First-principles data

Within r2SCAN on HSE06 geometries, the Sn<sub>Ga</sub>–V<sub>Ga</sub> complex in AsGa (charge 0, spin 1, about Cs symmetry, nucleus: As with 3 Ga at 2.44 to 2.46 Å, with the most spin) (remark: probably depends on the cell's size; rough, as it's sensitive to the k-mesh) is found to have an arsenic-75 quadrupolar coupling constant C<sub>Q</sub> of 41.9 MHz.